DFT results

## Ag2SnSeTe2 (space group Cmc21)
GGA-PBEsol results
min. optical phonon freq. at Γ (imag. as negative): 20.94 cm^-1

## AuSnSb (space group F-43m), Bi substituting for Sb, 1 in 8
rev-vdW-DF2 results
D(E) averaged from about 0.4 eV below to about 0.4 eV above EF: 0.402 states/eV per atom

## ordered Sn0.0625Si0.9375 (space group P3m1), neutral Vac_Si center (site 11 of 15), 64-site supercell
AM05 results
D(E) averaged from about 0.4 eV below to about 0.4 eV above EF: 0.105 states/eV per atom

## La4Si2Sb (space group I-42d)
DFT-LDA results
D(E) averaged from about 0.4 eV below to about 0.4 eV above EF: 0.752 states/eV per atom

## Sc3SnO (space group C2/m)
DFT-LDA results
D(E) averaged from about 0.4 eV below to about 0.4 eV above EF: 0.876 states/eV per atom

## FeNi4, (100) film, about 7 Å thick ({211} on the underlying cubic axes)
r²SCAN results
workfunction: 4.68 eV

## CoAgCu5 (space group R3m), (11-20) surface plane, 6.5 Å thick film
GGA-PBEsol results
specific surface energy: 1.69 J/m²

## V6Ge2P (space group P31m), neutral V vacancy (13-fold site), 27-atom cell, from the pure elements
r²SCAN results
E_form: 2.17 eV

## MgPd3P (space group P21/m), (010) surface plane, 5.9 Å thick film
SOGGA results
workfunction: 4.27 eV

## Mg2TiAu3 (space group P4/mmm), (101) surface plane, 6.0 Å thick film
DFT-LDA results
remark: doubtful: it includes the strain energy of another functional's geometry
specific surface energy: 1.79 J/m²

## CsCl-type PdIn, Ca_In center, 1/16 substitution
HSE results
remark: doubtful
substitution energy: -0.36 eV

## Mo2GaC MAX phase (space group P63/mmc), Sb substituting for Mo, 1 in 16
r²SCAN results
a-axis lattice constant: 3.083 Å
c-axis lattice parameter: 13.24 Å
mean dopant–neighbour distance over the 3 closest atoms: 2.586 Å
relative variation of the volume per atom: 2.970 %

## triiron boride (Fe3B) (space group Pnma), (010) surface plane, 9.8 Å thick film
DFT-LDA results
total magnetic moment per atom: 1.38 μB per atom

## Pb2Sn4Se5Te (space group P3m1), Au_Sn center (site 2 of 4), 1/12 substitution
r2SCAN+rVV10 results
substitution energy: 1.34 eV

## L12 NbRu3 (space group Pm-3m), Co substituting for Ru, 4.17% Co
r²SCAN results
a-axis lattice constant: 3.862 Å
mean dopant–neighbour distance over the 12 closest atoms: 2.703 Å
relative variation of the volume per atom: -0.708 %

## La2AgF8 (space group C2/m)
r²SCAN results
formation energy from the elements: -3.50 eV per atom

## CaTl2HgF6 (space group P1), neutral Vac_Tl center (6-fold site), 30-site supercell
GGA-PBEsol results
calculated widest band gap in the vicinity of the Fermi level: 1.934 eV
calculated highest occupied to lowest unoccupied eigenvalue gap: 0.237 eV

## CoNiCu3 (space group R3m), (11-20) surface plane, 5.0 Å thick film
r²SCAN results
nearest-neighbor distance averaged over all atoms: 2.389 Å
z_max − z_min of the slab's atomic positions: 3.624 Å
minimum atomic pair distance r_min: 2.347 Å

## Sc5CSe4 (space group I4/m), neutral C interstitial, 30-atom cell
HSE12s results
D(E) averaged from about 0.4 eV below to about 0.4 eV above EF: 0.340 states/eV per atom

## Ba2Ti2O5 (space group P4/mmm)
HSE03 results
D(E) averaged from about 0.4 eV below to about 0.4 eV above EF: 0.309 states/eV per atom

## Bi6O8ICl (space group I4/mmm)
GGA-PBEsol results
direction-averaged hole mass mh (harmonic mean): 4.263 m_e
mixing enthalpy with respect to P4/mmm Bi3O4I and P4/mmm Bi3O4Cl: 7.387 meV atom⁻¹

## CoAuIn (space group P3m1), (11-20) surface, 4.4 Å film
PBEsol+DMFT results
calculated energy band gap: 0.00 eV

## CoCuAl4 (space group P3m1)
optB88-vdW results
D(E) averaged from about 0.4 eV below to about 0.4 eV above EF: 0.487 states/eV per atom
electron spin polarization in an energy window around EF: -13.61 %
largest local spin magnetic moment μ_spin: 0.575 μB

## orthorhombic perovskite barium titanate, Cs_Ba center, 1/8 substitution
revPBE0 results
calculated highest occupied to lowest unoccupied eigenvalue gap: 0.000 eV
largest local spin magnetic moment μ_spin: 0.129 μB

## Ge7Si5C2 (space group R3m), neutral Ge vacancy (site 7 of 7), 42-atom cell, from the pure elements
SevenNet-l3i5 (machine-learned potential) results
E_form: 1.46 eV

## aluminum phosphide (AlP) (space group P42/mnm), (001) surface plane, 3.9 Å thick film
HISS results
calculated Eg (direct): 3.687 eV
experimental value: bulk AlP (zincblende, F-43m): smallest direct gap = 3.62 eV (300 K, excitonic gap, photoluminescence)

## SrIr2Zn (space group R-3m), neutral Vac_Zn center, 32-site supercell
r²SCAN results
average outward breathing displacement of the defect's nearest neighbours: -0.077 Å
maximum host-atom displacement: 0.077 Å

## MgCo3Al2 (space group P4/mmm), (110) surface plane, 6.1 Å thick film
GGA-PBEsol results
nearest-neighbor distance averaged over all atoms: 2.417 Å
z_max − z_min of the slab's atomic positions: 4.585 Å
minimum atomic pair distance r_min: 2.316 Å

## Lu4Hf3O12 (space group P-1), P_O center (site 6 of 6), 1/24 substitution
HSE results
a-axis lattice constant: 6.282 Å
unit-cell parameter b: 6.220 Å
c-axis lattice parameter: 6.684 Å
mean dopant–neighbour distance over the 4 closest atoms: 2.597 Å
relative variation of the volume per atom: 2.842 %

## Al2PAs (space group R-3m), (11-20) surface, 3.6 Å film
SCAN+rVV10 results
calculated energy band gap: 0.46 eV

## gray As (space group R-3m), sheet, 1 layer
rVV10 results
electron affinity: 3.89 eV

## Mo2VReTe8 (space group Imm2)
PBEsol+DMFT results
largest local d moment surviving at long times in the paramagnet: 0.072 μB
max. instantaneous d moment: 1.912 μB